{"formula": "Y4Ga2O", "sg": "I4/mmm", "case": "(101) surface", "xc": "r2SCAN", "γ_surf [J m⁻²]": 1.1}
{"formula": "VMo4Si3", "sg": "I4/mcm", "case": "(110) surface", "xc": "r2SCAN", "γ_surf [J m⁻²]": 2.4}
{"formula": "Sm2Co15Ga2", "sg": "R-3m", "case": "(21-31) surface", "xc": "r2SCAN", "γ_surf [J m⁻²]": 2.0}
{"formula": "Fe4Ni5", "sg": "I4/mmm", "case": "(211) surface", "xc": "r2SCAN", "γ_surf [J m⁻²]": 2.5}
{"formula": "Au2Ga2TeS3", "sg": "C2", "case": "(11-1) surface", "xc": "r2SCAN", "remark": "perhaps lowered by a distortion", "γ_surf [J m⁻²]": 0.2}
{"formula": "HgGaAlS4", "sg": "I-4", "case": "(103) surface", "xc": "r2SCAN", "γ_surf [J m⁻²]": 0.6}
{"formula": "ZnSnBi2", "sg": "I-42d", "case": "(114) surface", "xc": "r2SCAN+rVV10", "γ_surf [J m⁻²]": 0.6}
{"formula": "Ba2LuCuO4", "sg": "P4/mmm", "case": "(110) surface", "xc": "r2SCAN", "γ_surf [J m⁻²]": 0.8}
{"formula": "Li2Mg2Ag5", "sg": "I4/mmm", "case": "(001) surface", "xc": "r2SCAN", "γ_surf [J m⁻²]": 0.9}
{"formula": "MnCo3", "sg": "Fm-3m", "case": "(110) surface", "xc": "r2SCAN", "γ_surf [J m⁻²]": 2.3}
{"formula": "PbZr4S8", "sg": "R-3m", "case": "(0001) surface", "xc": "r2SCAN+rVV10", "γ_surf [J m⁻²]": 0.3}
{"formula": "ZrVCo", "sg": "Amm2", "case": "(213) surface", "xc": "r2SCAN", "γ_surf [J m⁻²]": 2.3}
{"formula": "PbB2Se4", "sg": "P21/c", "case": "(001) surface", "xc": "r2SCAN", "γ_surf [J m⁻²]": 0.2}
{"formula": "Ba3Au4Sb4", "sg": "Immm", "case": "(110) surface", "xc": "r2SCAN+rVV10", "γ_surf [J m⁻²]": 0.6}
{"formula": "Cu5Si2", "sg": "Cmcm", "case": "(151) surface", "xc": "r2SCAN", "γ_surf [J m⁻²]": 1.1}
{"formula": "BaSnF6", "sg": "R-3", "case": "(11-20) surface", "xc": "r2SCAN", "γ_surf [J m⁻²]": 0.3}
{"formula": "MgSnAsP", "sg": "Cc", "case": "(31-1) surface", "xc": "r2SCAN", "γ_surf [J m⁻²]": 0.8}
{"formula": "NiGaGe", "sg": "F-43m", "case": "(100) surface, treated as non-magnetic", "xc": "r2SCAN", "γ_surf [J m⁻²]": 1.5}
{"formula": "Ba6Ru3O14", "sg": "P3", "case": "(10-10) surface", "xc": "r2SCAN", "γ_surf [J m⁻²]": 0.4}
{"formula": "ordered ZnSe0.2S0.8", "sg": "I-4", "case": "(100) surface", "xc": "r2SCAN", "γ_surf [J m⁻²]": 0.7}
{"formula": "UFeB4", "sg": "Pbam", "case": "(010) surface", "xc": "r2SCAN+rVV10", "γ_surf [J m⁻²]": 3.2}
{"formula": "Gd3(BO3)2F3", "sg": "C2/c", "case": "(100) surface", "xc": "r2SCAN", "γ_surf [J m⁻²]": 0.8}
{"formula": "C49 HfSi2", "sg": "Cmcm", "case": "(021) surface", "xc": "PBEsol", "γ_surf [J m⁻²]": 1.6}
{"formula": "HfTiZnN", "sg": "P63mc", "case": "(0001) surface", "xc": "r2SCAN", "γ_surf [J m⁻²]": 1.8}
{"formula": "NdFeRu", "sg": "Imma", "case": "(011) surface", "xc": "r2SCAN+rVV10", "γ_surf [J m⁻²]": 1.8}
{"formula": "Pt2Mo-type VNi2", "sg": "Immm", "case": "(015) surface, treated as non-magnetic", "xc": "r2SCAN+rVV10", "γ_surf [J m⁻²]": 3.3}
{"formula": "Hg3TeSe2", "sg": "Cc", "case": "(010) surface", "xc": "r2SCAN+rVV10", "γ_surf [J m⁻²]": 0.3}
{"formula": "P4O3S6", "sg": "P21/m", "case": "(101) surface", "xc": "r2SCAN+rVV10", "γ_surf [J m⁻²]": 0.1}
{"formula": "SrGaP", "sg": "Pnma", "case": "(210) surface", "xc": "r2SCAN", "γ_surf [J m⁻²]": 0.7}
{"formula": "KCaPt6B2", "sg": "P6/mmm", "case": "(0001) surface", "xc": "r2SCAN+rVV10", "γ_surf [J m⁻²]": 1.4}
{"formula": "SrRu2O6", "sg": "P-31m", "case": "(0001) surface", "xc": "r2SCAN", "γ_surf [J m⁻²]": 0.9}
{"formula": "Sr3Nb4O12", "sg": "Im-3", "case": "(301) surface", "xc": "r2SCAN", "γ_surf [J m⁻²]": 1.4}